Calculated properties

Q: What does DFT-r2SCAN give for Ti₇TaAu₈ (P4mm)?
A: The shear elastic modulus is 71 GPa and the Young's modulus is 186 GPa.

Task: estimate the r2SCAN+rVV10 result for Bi₇Se₁₁ (R-3m).
Answer: shear elastic modulus 13 GPa and Young's modulus 36 GPa

Task: estimate the DFT-r2SCAN result for Hf₆Zr₇AsN₁₂ (P-6m2).
Answer: shear elastic modulus 161 GPa and Young's modulus 397 GPa

Q: What does r2SCAN+rVV10 give for GaSn2Sb (I-42d)?
A: The shear elastic modulus is 27 GPa and the Young's modulus is 68 GPa.

Q: What does DFT-PBEsol give for BaSe3S4 (P3)?
A: The shear elastic modulus is 7 GPa and the Young's modulus is 19 GPa.

Q: What does r2SCAN+rVV10 give for Ga₄AsPS₃ (Pca2₁)?
A: The shear elastic modulus is 32 GPa and the Young's modulus is 79 GPa.

Task: estimate the r2SCAN+rVV10 result for Mg₆GeSe₈ (Fm-3m).
Answer: shear elastic modulus 40 GPa and Young's modulus 98 GPa

Q: What does DFT-r2SCAN give for NaLi₂In₃Rh₄F₂₄ (R-3)?
A: The shear elastic modulus is 27 GPa and the Young's modulus is 69 GPa.

Q: What does r2SCAN+U give for KNi₂AlO₆ (P6₃/m)?
A: The shear elastic modulus is 41 GPa and the Young's modulus is 103 GPa.

Q: What does DFT-r2SCAN give for pyrochlore cadmium niobate?
A: The shear elastic modulus is 86 GPa and the Young's modulus is 221 GPa.

Q: What does r2SCAN+rVV10 give for Sr₄SiP₄ (P-43n)?
A: The shear elastic modulus is 34 GPa and the Young's modulus is 85 GPa.

Q: What does DFT-r2SCAN give for ZrMnAl (Imma)?
A: The shear elastic modulus is 85 GPa and the Young's modulus is 194 GPa.

Q: What does DFT-r2SCAN give for Sc8Ag4Ga3Sn (P4/mmm)?
A: The shear elastic modulus is 39 GPa and the Young's modulus is 101 GPa.

Q: What does DFT-r2SCAN give for Cd₅ZnO₆ (C2/m)?
A: The shear elastic modulus is 55 GPa and the Young's modulus is 146 GPa.

Q: What does r2SCAN+rVV10 give for CdSb₂ (I4₁22)?
A: The shear elastic modulus is 16 GPa and the Young's modulus is 42 GPa.

Q: What does DFT-r2SCAN give for Ta4CN3 (Fmm2)?
A: The shear elastic modulus is 233 GPa and the Young's modulus is 569 GPa.

Task: estimate the DFT-r2SCAN result for LiNiAl₂ (P6₃/mmc).
Answer: shear elastic modulus 61 GPa and Young's modulus 151 GPa

Task: estimate the DFT-r2SCAN result for CsScS₂ (P3₁21).
Answer: shear elastic modulus 12 GPa and Young's modulus 32 GPa

Task: estimate the DFT-r2SCAN result for Ti₄ON₃ (Pm-3m).
Answer: shear elastic modulus 177 GPa and Young's modulus 440 GPa

Q: What does DFT-r2SCAN give for NaScHf₂S₆ (C2/m)?
A: The shear elastic modulus is 22 GPa and the Young's modulus is 53 GPa.

Q: What does DFT-r2SCAN give for titanium(IV) oxide-B?
A: The shear elastic modulus is 67 GPa and the Young's modulus is 182 GPa.
Measurements on TiO2 (phase not stated) find a shear modulus of 113.54 GPa (single crystal, 298 K). Measurements on TiO2 (rutile, P42/mnm) find a Young's modulus of 293 GPa.

Task: estimate the r2SCAN+rVV10 result for ordered Cs₀.₅Rb₀.₅CO₂ (Pnma).
Answer: shear elastic modulus 10 GPa and Young's modulus 28 GPa

Q: What does DFT-r2SCAN give for MoFeGe (F-43m)?
A: The shear elastic modulus is 106 GPa and the Young's modulus is 275 GPa.

Q: What does DFT-r2SCAN give for Sc₁₇Ti₄Ta₄C₂₁ (P-1)?
A: The shear elastic modulus is 119 GPa and the Young's modulus is 284 GPa.

Q: What does DFT-r2SCAN give for Sc₆HfSe₈ (P4₃32)?
A: The shear elastic modulus is 50 GPa and the Young's modulus is 124 GPa.

Q: What does DFT-r2SCAN give for NaY₅W₁₂O₃₂ (P2/m)?
A: The shear elastic modulus is 63 GPa and the Young's modulus is 165 GPa.

Q: What does r2SCAN+U give for BeB₂O₄ (Cc)?
A: The shear elastic modulus is 175 GPa and the Young's modulus is 424 GPa.

Task: estimate the DFT-r2SCAN result for CsTaAs₂ (C2/c).
Answer: shear elastic modulus 6 GPa and Young's modulus 15 GPa

Q: What does DFT-PBEsol give for SrNi₂Ge₂ (I4/mmm)?
A: The shear elastic modulus is 39 GPa and the Young's modulus is 101 GPa.

Q: What does DFT-r2SCAN give for WGe2 (I4/mmm)?
A: The shear elastic modulus is 156 GPa and the Young's modulus is 368 GPa.

Q: What does r2SCAN+rVV10 give for In3Al3SiS8 (P-1)?
A: The shear elastic modulus is 10 GPa and the Young's modulus is 26 GPa.

Task: estimate the DFT-r2SCAN result for Lu₂NiSi₆ (Cmmm).
Answer: shear elastic modulus 71 GPa and Young's modulus 173 GPa